DFT results

At the HSE06 level, the Si$_{Ga}$–Te$_{P}$ pair in cubic GaP (charge +1, spin 1/2, about C3v symmetry, nucleus: Te with 3 Ga at 2.64 Å and 1 Si at 2.87 Å, part of the defect, 2.87 Å from the atom with the most spin) (remark: this charge is never the stable one; the isotropic part lacks core polarization; in a test radical the isotropic part was over 25% off the all-electron value) shows a ¹²⁵Te isotropic hyperfine parameter a of -1209 MHz and an anisotropic ¹²⁵Te hyperfine constant b (A∥ = a + 2b) of -26.8 MHz.